Computed values

| crystal | space group | theory | density of states within about 0.2 eV of the Fermi level [states/eV per atom] | mean Fermi velocity [10⁵ m/s] | spin polarisation near the Fermi level [%] | largest spin moment on one atom [μB] |
|---|---|---|---|---|---|---|
| CoAg | #166 | DFT (PBE) | 1.004 | 3.517 | -70.59 | 1.835 |